Computed values

hybrid DFT (HSE06) run on cubic MgZrRuRh (No. 216) (remark: doubtful: it includes the strain energy of another functional's geometry) finished: formation energy = -0.74 eV atom⁻¹
DFT (r2SCAN) run on rhombohedral YMn2Si (No. 160) (remark: doubtful: it includes the strain energy of another functional's geometry) finished: formation energy = -0.18 eV atom⁻¹
AM05 run on monoclinic La2Sc4As2S (No. 8) (remark: doubtful: it includes the strain energy of another functional's geometry) finished: formation energy = -1.02 eV atom⁻¹
rVV10 run on HfIrGa5 (P4/mmm) (remark: doubtful: it includes the strain energy of another functional's geometry) finished: formation energy = -0.31 eV atom⁻¹
DFT (r2SCAN) run on ScTiNi (Pnma) finished: formation energy = -0.37 eV atom⁻¹
hybrid DFT (HSE06) run on tetragonal Y2VAsO8 (No. 119) finished: formation energy = -2.88 eV atom⁻¹
r²SCAN+D3(BJ) run on Lu6TeO12 (R-3) finished: formation energy = -3.46 eV atom⁻¹
hybrid DFT (HSE06) run on orthorhombic Zr4Rh4In3Ga (No. 44) (remark: doubtful: it includes the strain energy of another functional's geometry) finished: formation energy = -0.67 eV atom⁻¹
DFT-PBEsol run on rhombohedral Ti2Ni3Cu3 (No. 155) finished: formation energy = -0.29 eV atom⁻¹
MACE-MPA-0 (machine-learned potential) run on Ti3TaIn2 (P-3m1) finished: formation energy = -0.12 eV atom⁻¹
DFT-PBEsol run on tetragonal CeTiGe (No. 129) finished: formation energy = -0.57 eV atom⁻¹
rVV10 run on rhombohedral Mn2Fe2Ni3 (No. 160) (remark: doubtful: it includes the strain energy of another functional's geometry) finished: formation energy = 0.13 eV atom⁻¹
DFT (LDA) run on monoclinic silicon disulfide (No. 14) finished: formation energy = -0.77 eV atom⁻¹; vs measured: SiS2 (Ibam): formation enthalpy = -250.6 kJ/mol (298 K)
PET-MAD-S 1.6+D3(BJ) (machine-learned potential) run on BaV2F12 (P1) finished: formation energy = -3.27 eV atom⁻¹
MACE-MPA-0 (machine-learned potential) run on HfTa3C2 (P-3m1) finished: formation energy = -0.63 eV atom⁻¹
r²SCAN+SOC run on Y2IrIn (P4/mmm) (remark: doubtful: it includes the strain energy of another functional's geometry) finished: formation energy = -0.77 eV atom⁻¹
rev-vdW-DF2 run on TaSe2 (Cmce), sheet, 1 layer (remark: doubtful: it includes the strain energy of another functional's geometry) finished: formation energy = -0.72 eV atom⁻¹
hybrid DFT (HSE06) run on cubic Mo3Rh (No. 223) (remark: doubtful: it includes the strain energy of another functional's geometry) finished: formation energy = 0.05 eV atom⁻¹
DFT-PBEsol run on RbSnCl2I (P21/m) finished: formation energy = -1.33 eV atom⁻¹
BEEF-vdW run on wollastonite-type calcium metagermanate (remark: doubtful: it includes the strain energy of another functional's geometry) finished: formation energy = -2.39 eV atom⁻¹; vs measured: formation enthalpy = -1285.3 kJ/mol (triclinic, 298 K)
hybrid DFT (HSE06) run on orthorhombic RuCo2Pt2Al5 (No. 38) (remark: doubtful: it includes the strain energy of another functional's geometry) finished: formation energy = -0.81 eV atom⁻¹
LAK run on orthorhombic Cu4Zn2SnGeSe8 (No. 38) (remark: doubtful: it includes the strain energy of another functional's geometry) finished: formation energy = -0.48 eV atom⁻¹
DFT-PBEsol run on Cu2O (Pn-3m) finished: formation energy = -0.38 eV atom⁻¹; vs measured: formation enthalpy = -168.6 kJ/mol (cuprite, 298 K)
PET-OMat-S (machine-learned potential) run on cubic ZrNiCu4 (No. 216) finished: formation energy = -0.14 eV atom⁻¹